First-principles data

## bare rutile TiO2(110), reaction Ti* + 4 Hhfac(g) → Ti vacancy holding 4 H + Ti(hfac)4(g) at a top Ti atom (originally bonded to 5 O), 1.15 nm² cell
HSE06-D3(BJ)//r²SCAN+rVV10 results
remark: r2SCAN+rVV10 missed its lab check on which materials etch; sensitive to the slab's thickness
overall reaction energy per atom removed: -1.09 eV

## gaseous ZrCl3(NHMe), name: trichloro(methylamido)zirconium
ωB97M-V//ωB97X-D3(BJ) results
Zr 4d share of the extra electron's orbital in the relaxed anion: 74 %
Cl 3p share of the extra electron's orbital in the relaxed anion: 10 %
Zr 5s share of the extra electron's orbital in the relaxed anion: 7 %
share of the extra electron's orbital in the relaxed anion that lies outside the free atoms' occupied shells: 7 %
root-mean-square radius of the extra electron's orbital in the relaxed anion: 1.6 Å

## reaction cyclo[CH2CH2CH2CHCHCH]* → chd* + H* on Mo/N-terminated β-Mo2N(001), chd: 1,3-cyclohexadiene
r²SCAN+rVV10//rev-vdW-DF2 results
remark: not checked against measurements
reaction energy (each species adsorbed separately): -0.25 eV

## amorphous InGaZnO4 (cooled at 270 K/ps), O atom (neighbours Ga at 1.82 Å (which has 4 O), Zn at 1.88 Å (4 O), Zn at 2.14 Å (4 O), In at 2.26 Å (5 O); 2.81 Å from the defect) at an O vacancy holding two H (charge 0; as two H on metals; the missing O was bonded to 2 In and 1 Ga; nearest metals Ga at 1.8 Å, In at 2.3 Å, Zn at 2.8 Å, In at 2.9 Å and Zn at 3.5 Å)
LAK ΔSCF on r²SCAN geometries results
remark: not checked against measurements; a learned potential made the glass; includes a lasting rearrangement of the glass
core-level O 1s binding-energy shift (relative to its element's mean in the defect-free film): 0.43 eV

## methylated amorphous SiO2 with 2.8 × 10¹⁴ Si-CH3/cm² and 1.4 × 10¹⁴ OH/cm² (SiOCH model), tetrakis(dimethylamido)titanium adsorbed, 1.45 nm² cell
transition-state theory on optB88-vdW//r²SCAN+rVV10 results
remark: not checked against measurements; one patch of a glass that a learned potential made; the slab may have a lower form
Arrhenius activation energy of molecular desorption (250 °C): 1.06 eV
log10 of the rate constant of molecular desorption in s⁻¹ (150 °C): 6.7
log10 of the rate constant of molecular desorption in s⁻¹ (250 °C): 9.1
log10 of the rate constant of molecular desorption in s⁻¹ (350 °C): 10.8
log10 of the rate constant of molecular desorption in s⁻¹ (450 °C): 11.9

## amorphous Si3N4 with 4.3 NH2 and 4.3 NH per nm², MoO2Cl2 adsorbed on a full inhibitor layer of CF3COOH (bound by CF3COOH + NH2* → C2O2F3* + NH3; 3.4 per nm²), less one molecule per cell,, 1.16 nm² cell
transition-state theory on ωB97M-V//r²SCAN+rVV10 results
remark: not checked against measurements; one patch of a glass that a learned potential made; the slab has a lower form; with estimated vibrations
Arrhenius activation energy of molecular desorption (400 °C): 0.97 eV
log10 of the rate constant of molecular desorption in s⁻¹ (250 °C): 8.6
log10 of the rate constant of molecular desorption in s⁻¹ (400 °C): 10.7
log10 of the rate constant of molecular desorption in s⁻¹ (550 °C): 12.0

## an isolated pair of neutral Ne and Hg atoms, lowest electronic state found, relative to the separate atoms
scalar-relativistic PBE0 results
remark: not checked against measurements
interaction energy (0.25 Å apart): 7689.2 eV
interaction energy (0.3 Å apart): 4933.9 eV
interaction energy (0.35 Å apart): 3323.2 eV
interaction energy (0.4 Å apart): 2329.3 eV
interaction energy (0.45 Å apart): 1675.2 eV
interaction energy (0.5 Å apart): 1224.4 eV

## α′-Ag3In
PBEsol + Boltzmann transport results
remark: the same calculation in r2SCAN missed its lab check
electron mean free path at 295 K, as ρλ over the phonon-limited resistivity: 17.8 nm
current-weighted electron mean free path at 295 K: 18.8 nm